{"compound": "Ru(0001) surface step *Ru(acac)2 → *Ru(CH3C(O)CHC(CH2)O)(acac) + *H", "system": "acac: acetylacetonate", "method": "optB88-vdW//rev-vdW-DF2", "remark": "the same calculation in rev-vdW-DF2 missed its lab check", "activation barrier from the adsorbed reactant [eV]": 0.32}
{"compound": "AlClI* → AlCl* + I* step on the Al-terminated γ-TiAl(110) slab", "method": "optB88-vdW//rev-vdW-DF2", "remark": "the same calculation in rev-vdW-DF2 missed its lab check", "activation barrier from the adsorbed reactant [eV]": 0.21}
{"compound": "AlI_ads → Al_ads + I_ads on the (111) surface of molybdenum", "method": "RPBE//rev-vdW-DF2", "remark": "the saddle is mainly another motion than the bond's breaking", "activation barrier from the adsorbed reactant [eV]": 0.09, "energy of the transition state relative to the gas-phase reactant [eV]": -3.20}
{"compound": "elementary step C2H2* + * → CHC* + H* on tetragonal MoSi2(112) with Si termination", "method": "RPBE//rev-vdW-DF2", "activation barrier from the adsorbed reactant [eV]": 0.98, "energy of the transition state relative to the gas-phase reactant [eV]": -0.66}